DFT results

At the r2SCAN level, tetragonal WSi in P4/nmm shows a volume per atom of 14.0 A^3/atom. At the r2SCAN+rVV10 level, a cubic CoSi₂(110)/orthorhombic NaAlF₄(010) junction, lattice match 2 (remark: this method failed a lab check: work of separation) shows a work of separation (WoS) of 0.284 J/m2. According to r2SCAN+rVV10 with HSE06 band edges, the cubic Ca(110)/trigonal Si₃N₄(10-10) interface (remark: this method failed a lab check: a barrier's change between two metals on one substrate) has a Φ_Bn of 2.94 eV and a Φ_Bp of 3.20 eV. At the r2SCAN+rVV10 level, a cubic ScB₁₂(100)/tetragonal BaO₂(001) junction shows a shortest nearest-neighbour distance across the interface of 1.37 Å and an interface dipole potential of 2.88 eV.